scalar-relativistic LDA run on S + Ni system (two neutral atoms in free space), head-on approach along the lowest potential curve found, at the stated c.m. energy (remark: not checked against measurements) finished: minimum interatomic separation R_min in a collision at 1 eV = 1.431 angstrom, minimum interatomic separation R_min in a collision at 3 eV = 1.384 angstrom, minimum interatomic separation R_min in a collision at 10 eV = 1.270 angstrom, minimum interatomic separation R_min in a collision at 30 eV = 1.098 angstrom, minimum interatomic separation R_min in a collision at 100 eV = 0.871 angstrom, minimum interatomic separation R_min in a collision at 300 eV = 0.682 angstrom
scalar-relativistic Hartree-Fock run on an isolated pair of neutral Se and Hg atoms, lowest electronic state found, head-on collision, by centre-of-mass energy (remark: not checked against measurements) finished: minimum interatomic separation R_min in a collision at 1 eV = 2.229 angstrom, minimum interatomic separation R_min in a collision at 3 eV = 1.993 angstrom, minimum interatomic separation R_min in a collision at 10 eV = 1.714 angstrom, minimum interatomic separation R_min in a collision at 30 eV = 1.459 angstrom, minimum interatomic separation R_min in a collision at 100 eV = 1.181 angstrom, minimum interatomic separation R_min in a collision at 300 eV = 0.944 angstrom